Calculated properties

rSCAN predicts that Co$_5$Ta$_3$ [Cmmm] has a density of states within about 0.2 eV of the Fermi level of 0.878 states/eV per atom.

vdW-DF gives Ag$_2$MgGeSe$_4$ [Ama2] (remark: doubtful: it includes the strain energy of another functional's geometry) a formation energy of -0.34 eV per atom.

HSEsol+SOC gives NbPdSi [Pnma] (+2.4% biaxial strain in the (010) plane, other dimensions held) a density of states within about 0.4 eV of the Fermi level of 0.444 states/eV per atom.

r²SCAN+rVV10 predicts that Mo$_5$SSe$_4$Te$_5$ [P3m1] has a density of 7.101 g/cm³, a mean distance to the nearest neighbour of 2.619 Å, a lattice constant a of 3.418 Å, a lattice constant c of 33.87 Å and a mean distance from the Mo site to its 6 nearest neighbours of 2.631 Å.